hexagonal lanthanum oxide (space group P3̄m1, no. 164), Si_La-Ge_La, charge -1, spin 1/2, about C1 symmetry, nucleus: La with 7 O at 2.32 to 2.75 Å, 3.86 Å from the atom with the most spin / HSE06 (remark: this charge is never the stable one; the isotropic part lacks core polarization) / principal ¹³⁹La hyperfine value (smallest in size) 7.67 MHz / principal ¹³⁹La hyperfine value (middle in size) 7.90 MHz / principal ¹³⁹La hyperfine value (largest in size) 12.8 MHz